- intermetallic Nb3Cr(110) surface in Fm-3m, cubic, t_film = 11.2 Å: r²SCAN+SOC surface energy 2.4 J/m^2
- intermetallic Pd2CoNiSn8 in I4/mmm, tetragonal: DFT (PBEsol) (remark: doubtful) energy of mixing ΔE_mix (reference states: PdNiSn4 and PdCoSn4, both in space group P4/mmm) 2.718 meV atom⁻¹
- AmP in Fm-3m, (110) surface, 11.9 Å film: HSE06 hybrid DFT magnetic moment per atom 3.0 μ_B/atom
- Bi3Sb2Te2(100) surface in C2/m, monoclinic, t_film = 14.4 Å: r2SCAN meta-GGA vacuum work function 4.0 eV
- PdTa2S4Se2 in C2/m: DFT-LDA D(E) averaged from about 0.4 eV below to about 0.4 eV above E_F 0.155 states/eV per atom
- AgAlSiTe4 in I-4, tetragonal: DD-r²SCANH calculated bandgap energy 2.0 eV
- intermetallic TaMo6 in R-3, rhombohedral, substitutional Zr impurity at the Ta site (Zr_Ta), 1 out of 5: r²SCAN+rVV10+SOC D(E) averaged from about 0.4 eV below to about 0.4 eV above E_F 0.515 states/eV per atom
- intermetallic Ti3Ni2 in P4/mmm, tetragonal: DFT (PBEsol) formation energy from the elements -0.3 eV per atom
- intermetallic YScCu(110) surface in I4mm, tetragonal, t_film = 14.1 Å: r2SCAN meta-GGA ⟨d_NN⟩ 2.720 Å, z_max − z_min of the slab's atomic positions 11.99 Å, smallest interatomic separation 2.590 Å
- NaBiHf2O6 (sodium bismuth hafnium oxide) in R3, rhombohedral, substitutional N impurity at the O site (N_O) (2-fold site), 1 out of 18: r²SCAN+rVV10 M_tot per cell 1 μB, maximum atom-resolved spin moment 0.497 μB
- intermetallic Co3Ga2Al2 in R-3m, rhombohedral: SevenNet-0 (machine-learned potential) formation energy from the elements -0.5 eV per atom
- Nb in Im-3m, Ba substituting for Nb, 3.12% Ba: DFT (PBEsol) D(E) averaged from about 0.4 eV below to about 0.4 eV above E_F 1.346 states/eV per atom
- intermetallic Pt3CuAl6(11-20) surface in P3m1, trigonal, t_film = 6.3 Å: optB88-vdW (remark: doubtful: it includes the strain energy of another functional's geometry) surface energy 1.4 J/m^2
- Ti2RuFe2IrZnGa in I2_12_12_1, orthorhombic: DFT (PBEsol) mean Zn–neighbor distance (8 nearest neighbors) 2.569 Å
- Pb2SSe in P4mm, tetragonal: DFT (PBEsol) a 4.244 Å, c 6.047 Å
- Ir4Sb3AsS4 in R3, rhombohedral: DFT-LDA (remark: doubtful: it includes the strain energy of another functional's geometry) energy of mixing ΔE_mix (reference states: IrSbS and IrAsS, both in space group P213) 23.10 meV atom⁻¹